First-principles data

Rb2TlInI4 (No. 10), Se_I (next to 2 In, 3 Rb and 1 Tl), on 1 of 16 sublattice sites
functional: HSE06
calculated widest gap near the Fermi level: 2.024 eV
calculated gap between filled and empty levels: 0.608 eV
net spin moment of the cell: 1 μB
largest spin moment on one atom: 0.258 μB